Computed values

r2SCAN on HSE06 geometries predicts that In substituting for Hf (In_Hf) in polar orthorhombic HfO2 (#29) (defect charge 0, electron spin 1/2, point symmetry ~C1) (remark: a lower, rearranged state exists; the electron may be partly the host's own) has a net spin magnetization summed over all Hf sites of -0.04 electrons, a net spin magnetization summed over all In sites of 0.00 electrons and a net spin magnetization summed over all O sites of 1.04 electrons.